When Ta5CdSe12 (P31m) (far pair) is calculated with r²SCAN+D3(BJ), the electronic density of states near the Fermi level (within about 0.4 eV) is 0.465 states/eV per atom.

We ran DFT-r2SCAN on AuNbS3 (Cmcm) and found that its electronic density of states near the Fermi level (within about 0.4 eV) is 0.064 states/eV per atom.

We ran DFT (LDA) on Pt3GaO8 (R-3m) and found that its electronic density of states near the Fermi level (within about 0.4 eV) is 0.597 states/eV per atom.

We ran DFT (LDA) on a neutral W vacancy (8-fold site) in W2B3 (Imm2) (25-atom cell) and found that its electronic density of states near the Fermi level (within about 0.4 eV) is 0.254 states/eV per atom.

When a neutral magnesium monovacancy in MgScGa (P31m) (27-atom cell) is calculated with MGGAC, the electronic density of states near the Fermi level (within about 0.4 eV) is 0.384 states/eV per atom.

When a neutral cobalt monovacancy in FeCoP4 (P2/m) (24-atom cell) is calculated with rMS-RPBEl, the electronic density of states near the Fermi level (within about 0.4 eV) is 0.315 states/eV per atom, the spin polarisation near the Fermi level is -4.81 %, the net spin magnetic moment per cell is 0.838 Bohr magnetons and the max. atomic spin moment m_s is 0.372 Bohr magnetons.

When a neutral yttrium-on-scandium antisite defect in YScAgCu (P4mm) (32-atom cell) is calculated with DFT-r2SCAN, the electronic density of states near the Fermi level (within about 0.4 eV) is 0.700 states/eV per atom.

When a neutral Nb vacancy in NbVB (I4/mmm) (30-atom cell) is calculated with vdW-DF3-opt1, the electronic density of states near the Fermi level (within about 0.4 eV) is 0.525 states/eV per atom.